- TaVO5 (space group P2/m), at 15 GPa: BLYP harmonic average of the effective mass of holes over crystal directions 2.221 mₑ
- Ba₃BiCa₃GaO₂ (space group #115): GGA-PBE atomic volume 28 Å3/atom
- LaO₃Y (space group #164): DFT-LDA atomic volume 14 Å3/atom
- SrMnNiF7 (space group C2): PBE+U ΔHf -3.0 eV/atom
- CdCl₂ (space group #166), (0001) in-plane biaxial strain of +2%: r²SCAN+D3(BJ)-ATM (remark: without LO-TO splitting) top zone-centre optical mode 225 cm-1
- GaInN₃Sc (space group #12): GGA-PBE density ρ 6.562 g/cm³, nearest-neighbor distance averaged over all atoms 2.195 Å, lattice parameter a 5.537 Å, cell parameter along the b axis 9.608 Å, length of lattice vector c 5.483 Å, conventional-cell β 109.6 °
- Ge2SbS2I3 (space group Cmcm), at 0.5 GPa: rev-vdW-DF2 lattice parameter a 4.124 Å, cell parameter along the b axis 13.60 Å, length of lattice vector c 15.68 Å, density ρ 5.377 g/cm³, nearest-neighbor distance averaged over all atoms 2.749 Å, minimum distance from I to its nearest neighbors 3.009 Å
- NaO₂Tm (space group #141), (001) in-plane biaxial strain of +3%: GGA-PBE maximum spin magnetic moment on a single atom 1.813 μB, ΔE vs. the undeformed cell 15.72 meV per atom, half-trace of the in-plane stress tensor (compression negative) 6.030 GPa
- Br₅CdIRb₂Sn (space group #47): r2SCAN meta-GGA calculated bandgap 0.0 eV
- Ba₂Cu₃O₈Y (space group #123): r2SCAN meta-GGA electronic DOS in a window of about ±0.4 eV centered on the Fermi energy 0.450 states/eV per atom
- N₄Sn₃ (space group #220): MACE-MPA-0 (machine-learned potential) Voigt–Reuss–Hill shear modulus 39.65 GPa, VRH Young's modulus 106.3 GPa, relative energy E_rel (reference: P31c structure) 21.14 meV per atom, νH 0.341, empirical-model Hv 5.987 GPa [measured: N4Sn3 (γ, spinel, Fd-3m): shear modulus = 64 GPa (nanoindentation), Vickers hardness = 11 GPa]
- GaIn₂P₃ (space group #44), under uniaxial strain of -2.4% in the [001] direction, other dimensions fixed: PET-OMat-S (machine-learned potential) (remark: without LO-TO splitting) top zone-centre optical mode 360 cm-1
- Cs₂S₅Sb₂SeZn₂ (space group #8): DFT-LDA (remark: doubtful) electron effective mass 0.25 mₑ
- Rb5PH2 (space group P4/mmm): PBE+D3 ΔHf -0.1 eV/atom
- SSe₂Sn₄Te (space group #47): GGA-PBEsol Voigt–Reuss–Hill shear modulus 24.97 GPa, VRH Young's modulus 65.10 GPa, νH 0.304, longitudinal acoustic velocity (polycrystalline average) 3.793 km s⁻¹, shear sound speed (polycrystalline) 2.014 km s⁻¹, Debye temperature from elastic constants 224.1 K
- Cd₄SSeTe₂ (space group #6), 4 GPa: MACE-MPA-0 (machine-learned potential) atomic volume 30 Å3/atom